Simulation summary

compound  space group  functional  elongation of the equilibrium shape  flatness of the equilibrium shape  share of the equilibrium shape on its main form of face [%]  mean surface energy of the equilibrium shape [J/m²]  formation energy of a 5 nm particle [eV per atom]  sphericity of the equilibrium shape
SSb₂Sc₃  Immm, #71  DFT (r2SCAN)  1.01  1.017  67  0.52  -1.281  0.81
O₆Sr₂TeZn  C2/m, #12  DFT (r2SCAN)  1.022  1.06  26  1.14  -2.117  0.95
BaMn₂NdO₅  P4/mmm, #123  DFT (r2SCAN)  1  1.153  57  1.05  -2.670  0.92
Nb4AlC3  P63/mmc  DFT (r2SCAN)  1.17  1  45  2.31  -0.409  0.93